With r2SCAN+rVV10, we obtain for the reaction Mo(PhEt)2 → C16H19Mo* + H* (by C-H scission; Mo(PhEt)2 = bis(ethylbenzene)molybdenum) at a full inhibitor layer of acetic acid (bound by AcOH → C2H3O2* + ½ H2; 7.4 per nm²), less one molecule per cell, on bare W(110) (1.48 nm² cell) (remark: not checked against measurements) a reaction energy (from the separated reactants to the adsorbed products) of 0.86 eV.